formula  symmetry  case  functional  remark  substitution energy E_sub [eV]
CrTi3C2N2  P4mm  B substituting for C (next to 1 Cr and 5 Ti), 1 in 8  HSE06  doubtful: the cell isn't fully relaxed  1.02
In2GaP2Sb  Imm2  Si_Ga center, 1 in 5  HSE06  doubtful  1.74
Co2AlSi2  P-3m1  In_Co center, 1 in 12  HSE06  -  3.47
TiCuAl4  I4/mmm  Ag_Cu center, 1 in 4  PBEsol  -  0.32
1T-TaS2  P-3m1  Pt substituting for Ta, 1 in 9  optB88-vdW  doubtful: it includes the strain energy of another functional's geometry  3.04
LaRhGa5  P4/mmm  In substituting for Ga (12-fold site), 1 in 20  PET-MAD-S 1.6 (machine-learned potential)  -  -0.03
BeHgZn2Te4  I-4  In substituting for Zn (site 2 of 2), 1 in 10  PBEsol  doubtful  0.99
TaAs  I41md  Cu substituting for Ta, 1 in 18  HSE06  doubtful: it includes the strain energy of another functional's geometry  3.37
cubic perovskite SrFeO3  Pm-3m  Ir substituting for Sr, 1 in 8  r²SCAN-L  doubtful: it includes the strain energy of another functional's geometry  8.63
La2Ir4AsP3  P-4m2  Si_As center, 1 in 4  vdW-DF3-opt1  doubtful: it includes the strain energy of another functional's geometry  -0.85
IrAgCu6  P4/mmm  Mg_Ag center, 1 in 4  PET-MAD-S 1.6 (machine-learned potential)  -  -0.46
VCo3Si5  I-4m2  Pd_Co center (next to 8 Si), 1 in 12  AM05  doubtful: it includes the strain energy of another functional's geometry  0.46
Sc2In2GaN5  Immm  Cd_Sc center, 1 in 6  SevenNet-l3i5 (machine-learned potential)  -  5.23
Ta2Pt2Se5Te3  P3m1  Br_Se center (site 5 of 5), 1 in 20  rev-vdW-DF2  doubtful: it includes the strain energy of another functional's geometry  0.03
AuCu2InSn4  P-3m1  Pd_Cu center, 1 in 8  SCAN  doubtful: it includes the strain energy of another functional's geometry  -1.13
MnFe2Pt2Ni  P4/mmm  Al_Fe center (site 3 of 3), 1 in 16  r²SCAN+rVV10  not the ground state; doubtful: it includes the strain energy of another functional's geometry  -1.48
Zr3Nb2CN4  Cm  Ti substituting for Nb (next to 3 C and 3 N), 1 in 6  PBEsol  -  -0.90
Cs3SO4F  P-43m  Se_F center, 1 in 4  HSE06  doubtful: it includes the strain energy of another functional's geometry  6.09
In2Si2O7  C2/m  W substituting for In, 1 in 6  r²SCAN+D3(BJ)-ATM  -  2.21
NbSnPtS6  P3m1  Ta_Pt center, 1 in 4  OFR2  doubtful: it includes the strain energy of another functional's geometry  -1.10
La2Cu4Ge3As  P4mm  Bi_Ge center (site 1 of 3), 1 in 9  r²SCAN+SOC  doubtful: it includes the strain energy of another functional's geometry  1.04
YSnF7  P21  La substituting for Y, 1 in 4  HSE06  -  0.11
Ba2CoAgN  P4/mmm  Fe_Co center, 1 in 6  PET-OMat-S (machine-learned potential)  doubtful: the cells may differ in a second way, such as a distortion that only some of them made, so their differences needn't come from the stated change  0.36
Lu3TaO7  C2221  Pb_Lu center (7-fold site), 1 in 12  vdW-DF-cx  doubtful: it includes the strain energy of another functional's geometry  7.52